{"compound": "zinc-blende BrCu", "method": "r2SCAN+rVV10//rev-vdW-DF2", "remark": "not checked against measurements", "harmonic free energy of formation at 200 °C (from solid Cu and Br2 gas at 1 bar) [eV/atom]": -0.302, "harmonic free energy of formation at 300 °C (from solid Cu and Br2 gas at 1 bar) [eV/atom]": -0.272, "harmonic free energy of formation at 400 °C (from solid Cu and Br2 gas at 1 bar) [eV/atom]": -0.243}